Within r2SCAN+SOC, neutral V_Pd (site 1 of 5) in MgZr3Pd12 (space group P4/mmm) (32-atom cell, chemical potentials of the pure elements) (remark: doubtful: it includes the strain energy of another functional's geometry) is found to have a defect formation energy of 1.73 eV.
Within DFT (PBEsol), neutral V_C (site 2 of 2) in K3ReC4N4O2 (space group P-1) (28-atom cell, chemical potentials of the pure elements) is found to have a defect formation energy of 1.37 eV.
Neutral V_Al (site 5 of 7) in CoAl3 (space group P-1) (32-site supercell, μ_Co at the Co-rich limit) was studied in DFT (r2SCAN), where its defect formation energy equals 1.20 eV.
Neutral K_i in CsK3Au2Sb2 (space group Pm) (32-atom cell, chemical potentials of the pure elements) was studied in vdW-DF3-opt2 (remark: doubtful: it includes the strain energy of another functional's geometry), where its defect formation energy equals 0.95 eV.
Neutral Sn_Zn in La5Zn2Sn (space group I4/mcm) (32-atom cell, chemical potentials of the pure elements) was studied in DFT (r2SCAN), where its defect formation energy equals -1.45 eV.
Within DFT (PBEsol), neutral H_i in Ba2PtNi (space group R3m) (28-atom cell, chemical potentials of the pure elements) is found to have a defect formation energy of -0.41 eV.
Neutral Li_i in H2MnAsO5 (space group C2/c) (36-atom cell, chemical potentials of the pure elements) was studied in DFT (r2SCAN) (remark: not the ground state; doubtful: it includes the strain energy of another functional's geometry), where its defect formation energy equals -2.41 eV.
Neutral V_Sc in ScZn2 (space group P-62m) (27-site supercell, μ_Sc at the Sc-rich limit) was studied in hybrid DFT (HSE06) (remark: doubtful: it includes the strain energy of another functional's geometry), where its defect formation energy equals 2.51 eV.
Neutral Sn_i in Sr2SnI6 (space group R-3m) (36-atom cell, chemical potentials of the pure elements) was studied in r2SCAN+D3(BJ), where its defect formation energy equals 3.06 eV.
Neutral V_Zn in ZnTiN2 (space group I-42d) (40-atom cell, chemical potentials of the pure elements) was studied in r2SCAN+D3(BJ)-ATM, where its defect formation energy equals 5.64 eV.
Within DFT (r2SCAN), neutral Ga_Mn in Mn3GaVSe8 (space group R3m) (26-atom cell, chemical potentials of the pure elements) is found to have a defect formation energy of 0.69 eV.
Within DFT (r2SCAN), a neutral Au-on-Ga antisite (8-fold site) in LaAu4Ga3 (space group P4/mmm) (32-atom cell, from the pure elements) is found to have a defect formation energy of 0.72 eV.